[r2SCAN with semicore states] amorphous In-Ga-O with In:Ga = 3:1, O atom (bonded to 3 In and 1 Ga at 1.97 to 2.26 Å), quenched sample no. 5, free of defects (remark: such values missed their lab check; a learned potential made the glass): ¹⁷O C_Q = 1.83 MHz
[r2SCAN with semicore states] amorphous Ga-Zn-O with Ga:Zn = 1:5, O atom (bonded to 4 Zn at 1.90 to 2.10 Å), quenched sample no. 4, free of defects (remark: such values missed their lab check; a learned potential made the glass): ¹⁷O C_Q = 2.63 MHz
[LAK on r2SCAN geometries] amorphous InGaZnO4, O atom (bonded to 2 In and 2 Zn; 1.89 Å from the defect) at an O vacancy (charge +2; the missing O was bonded to 1 In, 1 Ga and 2 Zn; nearest metals Zn at 1.9 Å, Ga at 2.0 Å, Zn at 2.4 Å, In at 2.5 Å and Ga at 3.2 Å) (remark: such values missed their lab check; a learned potential made the glass): ¹⁷O C_Q = -2.53 MHz
[HSE06 on r2SCAN geometries] amorphous In-Zn oxide (In:Zn = 1:5), O atom (bonded to 2 In and 2 Zn; 3.74 Å from the defect) at interstitial H (charge -1; as H on metal; nearest metals Zn at 1.7 Å, In at 1.9 Å, Zn at 2.7 Å, Zn at 2.8 Å and Zn at 3.0 Å) (remark: such values missed their lab check; a learned potential made the glass; usually not the lowest form at this charge; includes a lasting rearrangement of the glass): ¹⁷O C_Q = -3.00 MHz
[r²SCAN] amorphous oxide with a metal composition of In:Ga:Zn = 4:1:1, O atom (of a hydroxyl; neighbours In at 2.09 Å (which has 6 O), In at 2.19 Å (5 O); H at 0.976 Å; 0.98 Å from the defect) at interstitial H (charge +1; as a hydroxyl; nearest metals Zn at 2.5 Å, In at 2.6 Å, In at 2.6 Å, In at 3.3 Å and Zn at 3.4 Å) (remark: such values missed their lab check; a learned potential made the glass; the sign means little, as η is near 1): ¹⁷O C_Q = -6.48 MHz, ηQ = 0.97
[LAK on r2SCAN geometries] amorphous In-Ga oxide (In:Ga = 2:1), O atom (bonded to 3 In and 1 Ga; 3.48 Å from the defect) at interstitial H (charge -1; as a hydroxyl; nearest metals Ga at 2.3 Å, Ga at 2.4 Å, In at 2.6 Å, In at 2.8 Å and Ga at 3.0 Å) (remark: such values missed their lab check; a learned potential made the glass; it may ionize in a larger cell; metals trap two of the electrons, and in HSE06 such forms are almost never as stable as charge +1; includes a lasting rearrangement of the glass): ¹⁷O C_Q = -2.97 MHz
[LAK on r2SCAN geometries] amorphous In-Zn-O with In:Zn = 2:1, O atom (bonded to 4 In; 2.90 Å from the defect) at an O vacancy holding two H (charge 0; as two H on metals; the missing O was bonded to 2 In and 2 Zn; nearest metals Zn at 2.1 Å, In at 2.3 Å, In at 2.5 Å, In at 3.0 Å and Zn at 3.3 Å) (remark: such values missed their lab check; a learned potential made the glass; includes a lasting rearrangement of the glass): ¹⁷O C_Q = -2.45 MHz
[r²SCAN] amorphous In-Ga-O with In:Ga = 1:5, O atom (bonded to 1 In and 2 Ga; 1.70 Å from the defect) at interstitial H (charge -1; as a hydroxyl; nearest metals Ga at 2.4 Å, In at 2.6 Å, Ga at 2.6 Å, Ga at 2.9 Å and In at 3.2 Å) (remark: such values missed their lab check; a learned potential made the glass; metals trap two of the electrons, and in HSE06 such forms are almost never as stable as charge +1; includes a lasting rearrangement of the glass): ¹⁷O C_Q = 4.49 MHz, ηQ = 0.64
[LAK on r2SCAN geometries] amorphous In-Ga oxide (In:Ga = 1:2), O atom (bonded to 1 In and 2 Ga; 3.82 Å from the defect) at interstitial H (charge +1; as a hydroxyl; nearest metals Ga at 2.5 Å, Ga at 2.6 Å, Ga at 2.8 Å, Ga at 2.9 Å and In at 3.1 Å) (remark: such values missed their lab check; a learned potential made the glass; includes a lasting rearrangement of the glass): ¹⁷O C_Q = 5.73 MHz
[r²SCAN] amorphous In-Ga-Zn oxide (In:Ga:Zn = 1:4:1), O atom (bonded to 1 In, 1 Ga and 1 Zn; 2.65 Å from the defect) at an O vacancy (charge +2; the missing O was bonded to 1 In and 2 Ga; nearest metals Ga at 2.1 Å, In at 2.1 Å, Ga at 2.6 Å, Ga at 3.0 Å and In at 3.5 Å) (remark: such values missed their lab check; a learned potential made the glass): ¹⁷O C_Q = 5.81 MHz, ηQ = 0.36
[LAK on r2SCAN geometries] amorphous Ga-Zn oxide (Ga:Zn = 2:1), O atom (bonded to 2 Ga and 1 Zn; 3.86 Å from the defect) at an O vacancy (charge +2; the missing O was bonded to 2 Ga and 1 Zn; nearest metals Ga at 2.1 Å, Zn at 2.1 Å, Ga at 2.5 Å, Zn at 2.8 Å and Ga at 3.1 Å) (remark: such values missed their lab check; a learned potential made the glass; includes a lasting rearrangement of the glass): ¹⁷O C_Q = 5.08 MHz
[LAK on r2SCAN geometries] amorphous Ga-Zn-O with Ga:Zn = 1:1, O atom (bonded to 1 Ga and 3 Zn; 3.13 Å from the defect) at an O vacancy holding one H (charge -1; as H on metal; the missing O was bonded to 2 Ga and 1 Zn; nearest metals Ga at 1.2 Å, Ga at 1.8 Å, Zn at 2.1 Å, Ga at 3.4 Å and Ga at 3.7 Å) (remark: such values missed their lab check; a learned potential made the glass; metals trap two of the electrons): ¹⁷O C_Q = 2.17 MHz
[r²SCAN] amorphous oxide with a metal composition of In:Ga:Zn = 2:1:3, O atom (bonded to 2 In and 1 Zn; 3.06 Å from the defect) at an O vacancy holding one H (charge -1; as H on metal; the missing O was bonded to 1 In and 2 Zn; nearest metals Zn at 1.2 Å, In at 1.8 Å, Zn at 2.0 Å, Zn at 3.2 Å and Zn at 3.3 Å) (remark: such values missed their lab check; a learned potential made the glass; it may ionize in a larger cell; metals trap two of the electrons, and in HSE06 such forms are almost never as stable as charge +1): ¹⁷O C_Q = 5.18 MHz, ηQ = 0.05
[LAK on r2SCAN geometries] amorphous In2O3, O atom (bonded to 4 In at 2.18 to 2.20 Å), defect-free, quenched sample 6 (remark: such values missed their lab check; a learned potential made the glass): ¹⁷O C_Q = 3.18 MHz
[LAK on r2SCAN geometries] amorphous oxide with a metal composition of In:Ga:Zn = 3:2:1, O atom (bonded to 3 In and 1 Ga at 1.85 to 2.43 Å), quenched sample no. 6, free of defects (remark: such values missed their lab check; a learned potential made the glass): ¹⁷O C_Q = -2.69 MHz
[LAK on r2SCAN geometries] amorphous Ga-Zn-O with Ga:Zn = 1:2, O atom (bonded to 1 Ga and 2 Zn at 1.82 to 2.00 Å), quenched sample no. 3, free of defects (remark: such values missed their lab check; a learned potential made the glass): ¹⁷O C_Q = -4.35 MHz
[r²SCAN] amorphous oxide with a metal composition of In:Ga:Zn = 1:3:6, O atom (bonded to 1 Ga and 3 Zn; to 1 Ga and 2 Zn without the defect; 2.61 Å from the defect) at an O vacancy (charge +2; the missing O was bonded to 1 In and 3 Zn; nearest metals Zn at 2.2 Å, Zn at 2.2 Å, Zn at 2.3 Å, In at 2.4 Å and Zn at 3.0 Å) (remark: such values missed their lab check; a learned potential made the glass; includes a lasting rearrangement of the glass; the sign means little, as η is near 1): ¹⁷O C_Q = -3.88 MHz, ηQ = 0.91
[r²SCAN] amorphous oxide with a metal composition of In:Ga:Zn = 2:1:1, O atom (bonded to 1 In and 3 Ga; 3.14 Å from the defect) at two interstitial H from a split H2 (charge 0; as one H on metal and a hydroxyl; the metals nearest to either H are In at 1.7 Å, Zn at 2.5 Å, Ga at 2.6 Å, In at 2.6 Å and Ga at 3.0 Å) (remark: such values missed their lab check; a learned potential made the glass; the structure isn't a minimum in HSE06): ¹⁷O C_Q = 1.81 MHz, ηQ = 0.23
[HSE06 on r2SCAN geometries] amorphous In-Ga-Zn oxide (In:Ga:Zn = 10:1:1), O atom (neighbours In at 2.05 Å (which has 4 O), In at 2.11 Å (5 O), In at 2.23 Å (5 O); 2.37 Å from the defect) at an O vacancy holding one H (charge -1; as H on metal; the missing O was bonded to 4 In; nearest metals In at 1.7 Å, In at 1.9 Å, In at 2.6 Å, In at 2.6 Å and In at 4.0 Å) (remark: such values missed their lab check; a learned potential made the glass; it may ionize in a larger cell; metals trap two of the electrons, and in HSE06 such forms are almost never as stable as charge +1): ¹⁷O C_Q = 6.20 MHz, ηQ = 0.65
[LAK on r2SCAN geometries] amorphous oxide with a metal composition of In:Ga:Zn = 5:1:6, O atom (bonded to 1 In and 2 Zn; 2.90 Å from the defect) at an O vacancy with one H 2.4 Å away (charge -1; as H on metal; the missing O was bonded to 1 In and 2 Zn; the metals nearest to the vacant site are Zn at 1.5 Å, Zn at 1.6 Å, In at 2.4 Å, Zn at 2.8 Å and Zn at 2.9 Å) (remark: such values missed their lab check; a learned potential made the glass; it may ionize in a larger cell; metals trap two of the electrons, and in HSE06 such forms are almost never as stable as charge +1): ¹⁷O C_Q = 3.70 MHz
[HSE06 on r2SCAN geometries] amorphous In-Zn-O with In:Zn = 1:3, O atom (bonded to 1 In and 3 Zn; 3.05 Å from the defect) at an O vacancy holding two H (charge +2; as one H on metal and a hydroxyl; the missing O was bonded to 4 Zn; nearest metals Zn at 1.9 Å, Zn at 1.9 Å, Zn at 2.1 Å, Zn at 3.2 Å and Zn at 3.4 Å) (remark: such values missed their lab check; a learned potential made the glass): ¹⁷O C_Q = 2.60 MHz
[LAK on r2SCAN geometries] amorphous In-Zn oxide (In:Zn = 5:1), O atom (bonded to 4 In; 3.80 Å from the defect) at interstitial H (charge +1; as a hydroxyl; nearest metals Zn at 2.4 Å, In at 2.7 Å, In at 2.8 Å, In at 3.0 Å and In at 3.5 Å) (remark: such values missed their lab check; a learned potential made the glass): ¹⁷O C_Q = 2.50 MHz
[LAK on r2SCAN geometries] amorphous Ga-Zn-O with Ga:Zn = 5:1, O atom (bonded to 2 Ga and 1 Zn; 3.13 Å from the defect) at an O vacancy (charge +2; the missing O was bonded to 3 Ga and 1 Zn; nearest metals Zn at 2.3 Å, Ga at 2.4 Å, Ga at 2.5 Å, Ga at 2.6 Å and Ga at 3.2 Å) (remark: such values missed their lab check; a learned potential made the glass; includes a lasting rearrangement of the glass): ¹⁷O C_Q = 5.28 MHz
[r2SCAN with semicore states] amorphous In-Ga oxide (In:Ga = 1:1), O atom (bonded to 1 In and 2 Ga at 1.82 to 2.27 Å), defect-free, quenched sample 6 (remark: such values missed their lab check; a learned potential made the glass): ¹⁷O C_Q = -3.97 MHz
[LAK on r2SCAN geometries] amorphous oxide with a metal composition of In:Ga:Zn = 2:3:1, O atom (bonded to 2 In and 1 Ga; 2.74 Å from the defect) at an O vacancy (charge +2; the missing O was bonded to 2 In and 2 Ga; nearest metals Ga at 2.2 Å, In at 2.4 Å, In at 2.5 Å, Ga at 3.0 Å and Ga at 3.3 Å) (remark: such values missed their lab check; a learned potential made the glass): ¹⁷O C_Q = 4.32 MHz
[LAK on r2SCAN geometries] amorphous In-Zn-O with In:Zn = 1:1, O atom (bonded to 4 Zn; 2.79 Å from the defect) at an O vacancy holding one H (charge +1; as H on metal; the missing O was bonded to 1 In and 2 Zn; nearest metals Zn at 1.8 Å, In at 2.1 Å, Zn at 2.4 Å, Zn at 3.4 Å and Zn at 3.5 Å) (remark: such values missed their lab check; a learned potential made the glass; the structure isn't a minimum in HSE06): ¹⁷O C_Q = 2.98 MHz
[LAK on r2SCAN geometries] amorphous In-Ga-Zn oxide (In:Ga:Zn = 1:1:4), O atom (bonded to 2 In and 1 Zn; 3.01 Å from the defect) at an O vacancy with one H 3.0 Å away (charge -1; as H on metal; the missing O was bonded to 1 In and 2 Zn; the metals nearest to the vacant site are In at 1.5 Å, Zn at 1.7 Å, Zn at 2.6 Å, Ga at 3.1 Å and Zn at 3.1 Å) (remark: such values missed their lab check; a learned potential made the glass; metals trap two of the electrons, and in HSE06 such forms are almost never as stable as charge +1): ¹⁷O C_Q = 4.47 MHz
[r²SCAN] amorphous In-Zn-O with In:Zn = 1:2, O atom (bonded to 1 In and 3 Zn; 3.23 Å from the defect) at an O vacancy holding one H (charge -1; as H on metal; the missing O was bonded to 4 Zn; nearest metals Zn at 1.7 Å, Zn at 1.7 Å, Zn at 1.9 Å, Zn at 2.3 Å and Zn at 3.2 Å) (remark: such values missed their lab check; a learned potential made the glass; it may ionize in a larger cell; metals trap two of the electrons, and in HSE06 such forms are almost never as stable as charge +1): ¹⁷O C_Q = 3.51 MHz, ηQ = 0.10
[r²SCAN] amorphous oxide with a metal composition of In:Ga:Zn = 3:1:1, O atom (bonded to 3 In; 3.25 Å from the defect) at interstitial H (charge -1; as a hydroxyl; nearest metals Ga at 2.5 Å, In at 2.7 Å, Ga at 2.7 Å, In at 2.9 Å and Ga at 3.1 Å) (remark: such values missed their lab check; a learned potential made the glass; it may ionize in a larger cell; metals trap two of the electrons, and in HSE06 such forms are almost never as stable as charge +1; includes a lasting rearrangement of the glass): ¹⁷O C_Q = 4.05 MHz, ηQ = 0.15
[LAK on r2SCAN geometries] amorphous oxide with a metal composition of In:Ga:Zn = 4:2:3, O atom (neighbours In at 2.04 Å (which has 5 O), In at 2.07 Å (5 O), In at 2.13 Å (5 O); 3.8 Å from the defect) at an O vacancy with one H 2.2 Å away (charge -1; as H on metal; the missing O was bonded to 1 In, 1 Ga and 2 Zn; the metals nearest to the vacant site are Zn at 1.4 Å, Ga at 1.5 Å, Zn at 2.0 Å, In at 2.4 Å and Zn at 3.4 Å) (remark: such values missed their lab check; a learned potential made the glass; it may ionize in a larger cell; metals trap two of the electrons, and in HSE06 such forms are almost never as stable as charge +1): ¹⁷O C_Q = 3.46 MHz, ηQ = 0.76
[LAK on r2SCAN geometries] amorphous Ga2O3, O atom (bonded to 3 Ga at 1.86 to 2.01 Å), quenched sample no. 5, free of defects (remark: such values missed their lab check; a learned potential made the glass): ¹⁷O C_Q = 6.60 MHz
[r²SCAN] amorphous oxide with a metal composition of In:Ga:Zn = 1:2:1, O atom (bonded to 3 In and 1 Ga; 3.86 Å from the defect) at interstitial H (charge +1; as a hydroxyl; nearest metals Zn at 2.4 Å, Ga at 2.5 Å, In at 2.7 Å, Zn at 2.8 Å and Zn at 2.9 Å) (remark: such values missed their lab check; a learned potential made the glass): ¹⁷O C_Q = 2.69 MHz, ηQ = 0.07